First-principles data

formula, symmetry, system, functional, remark, result
PtSiS, No. 198, -, r²SCAN+D4, -, density ρ 8.73 g/cm3; energy relative to the most stable decomposition products 36 meV atom⁻¹
TlPbCo2GeO8P, No. 4, -, r²SCAN+U, -, energy relative to the most stable decomposition products 46 meV atom⁻¹
MoNbN2, No. 187, -, r2SCAN, -, atomic volume 10.5 Å³/atom
rock-salt TbAs, -, -, r2SCAN, -, density ρ 7.83 g/cm3; energy relative to the most stable decomposition products -292 meV atom⁻¹; total density of states (TDOS) at E_F 0.08 per eV per atom
AlGa2ZnLaP4O, No. 156, -, PBEsol, -, ΔE_f -1.02 eV atom⁻¹
V2Hg3O6, No. 12, (010) slab, r2SCAN, -, valence band maximum below the vacuum level 5.61 eV
W5NbB3, No. 46, -, "r²SCAN+rVV10, with independent particles", -, film k at 248 nm 2.64; 248 nm refractive index (RI) of the film 2.68
ZnCuCsTe2, No. 119, -, HSE06, -, theoretical direct gap E_g^dir 1.71 eV; theoretical band-gap energy (incl. SOC) 1.47 eV; density ρ 5.61 g/cm3; energy relative to the most stable decomposition products 3 meV atom⁻¹
HgCaO2, No. 166, -, r²SCAN+rVV10, -, density ρ 6.68 g/cm3; energy relative to the most stable decomposition products -92 meV atom⁻¹; cohesive energy of the solid 4.11 eV atom⁻¹
AlFeF5, No. 63, -, r²SCAN+U, -, shear modulus μ 47 GPa; Young's modulus E 123 GPa
Hf3Zr4GeO16, P-4, -, HSE06, -, ΔE_f -3.35 eV atom⁻¹
MoO3, No. 161, "gap: G0W0, wavelength: 193, thickness: 500", r²SCAN+U, -, theoretical E_P at the smallest direct gap 0.02 eV
Sc5As4S, Immm, -, r2SCAN, -, "ρ(300 K) for 8 nm × 8 nm wire (r2SCAN, SOC-corrected where applicable) 36.2 μΩ·cm; Drude scattering time τ at 300 K 22.1 fs; ρ_ph(77 K) from Ziman's formula (r2SCAN, with any SOC correction) 1.73 μΩ·cm; plasma energy ħω_p (r2SCAN) 3.51 eV; relative increase in electron-phonon resistivity with temperature at 300 K in r²SCAN (spin-orbit correction included, if any) 0.391 % per K; resistivity anisotropy ρ_max/ρ_min (r2SCAN, with any spin-orbit correction) 1.05"
Cu3In2GaSe6, C2, -, r2SCAN, -, incompressibility 64 GPa
MgAl2Zr7N11, Cm, -, r2SCAN, -, ΔE_f -1.72 eV atom⁻¹
SnSrO2, No. 15, -, TASK, -, theoretical offset of the lowest direct gap above the band gap from the TASK meta-GGA 0.06 eV
Ti15ScMg3N20, No. 160, -, r2SCAN, -, incompressibility 264 GPa
ZnCu2SiSe4, No. 121, temperature: 300, "Boltzmann equation in PET-MAD, on a structure that the potential relaxed and DFT didn't", -, "relative contribution of four-phonon processes to the scattering of heat-carrying modes at 300 K, from the Boltzmann transport equation with a machine-learned potential 17.9 %; κ-weighted median phonon MFP (MLIP, BTE, 300 K) 133.8 nm; lattice contribution to the a-axis thermal conductivity at 300 K (MLFF + BTE) 4.78 W/(m K); lattice thermal conductivity along the b axis at 300 K from the Boltzmann transport equation with a machine-learning potential 4.78 W/(m K); c-axis lattice thermal conductivity at 300 K from the Boltzmann transport equation with a machine-learned potential 4.52 W/(m K)"
Al2MgSiAs4, No. 31, -, r2SCAN, -, ΔE_f -0.52 eV atom⁻¹
GdFeNi4, P6/mmm, (20-21) surface, r2SCAN, -, surface formation energy 2.12 J/m^2
Ni4MgCa, No. 216, -, "a learned potential, quasi-harmonic to first order, on a structure that the potential relaxed and DFT didn't", -, MLIP-predicted c-axis CTE at 300 K 13.5 10⁻⁶/K
InCdKAs2, No. 62, -, HSE06+D3, -, theoretical band gap 0.39 eV
ZnAlAsTe, R3m, -, G0W0 with spin-orbit coupling, -, theoretical band gap 2.04 eV
Bi2Mg2Ba, No. 62, "temperature: 600, bands: hse06, carriers: electrons, doping: 19", "AMSET without the carriers' screening of phonons (r²SCAN's bands fitted to HSE06's, with spin-orbit coupling)", -, "n-type Seebeck coefficient S (10¹⁹ cm⁻³, 600 K, AMSET) -317 uV/K; AMSET power factor at 600 K and optimal electron doping 10.4 μW/(cm K²); peak n-type thermoelectric power factor S²σ at 600 K along the most favorable axis, from AMSET 21.9 μW/(cm K²); n-type power factor anisotropy at 600 K (AMSET, best-axis peak over worst-axis value at the same doping) 5.2; ZT at optimal n-type doping (T = 600 K, assumed κ_L) 0.45"
GaCdAsS, No. 31, -, r2SCAN, -, atomic volume 23.9 Å³/atom
Ta7GdO19, No. 188, -, r2SCAN, without scattering by spins, "lattice contribution to the thermal conductivity at 300 K (directional average, single isotope per element, r2SCAN + BTE) 2.53 W/(m K)"
Y2Cu2O5, Pnma, -, r²SCAN+U with independent particles and r²SCAN+U's gap, -, IPA optical dielectric constant 4.90; abs. coeff. (589 nm) 9.28 per μm; theoretical maximum solar cell efficiency for a film 30 nm thick 10.9 %
PtSb2Te5, No. 164, -, HSE06 with spin-orbit coupling, -, "HSE06+SOC band gap 0.00 eV; signed inversion gap at the HSE06 level (positive if normal, negative if inverted) -0.41 eV; topologically nontrivial band gap calculated with HSE06 0.00 eV"
In2Zn2Ca, No. 139, (110) slab, r2SCAN, -, work function 3.73 eV
SnZnCs2Te4, No. 15, temperature: 300, r²SCAN+rVV10, -, "maximum directional lattice thermal conductivity at 300 K from the Boltzmann transport equation with r2SCAN 0.30 W/(m K); lattice contribution to the thermal conductivity at 300 K (directional average, single isotope per element, r2SCAN + BTE) 0.26 W/(m K); proportion of heat-carrying phonon scattering due to four-phonon interactions in an r2SCAN BTE calculation at 300 K 24.7 %; phonon MFP at 50% of cumulative κ_L at 300 K from the Boltzmann transport equation with r2SCAN 7.6 nm; r2SCAN phonon thermal conductivity in the a direction at 300 K from Boltzmann transport theory 0.28 W/(m K); κ_ph(300 K) parallel to b from the Peierls–Boltzmann equation at the r²SCAN level 0.28 W/(m K)"
Mn2GeTe4, Pnma, -, r2SCAN, -, incompressibility 38 GPa
MgSc3N, No. 221, -, r2SCAN, -, atomic volume 18.5 Å³/atom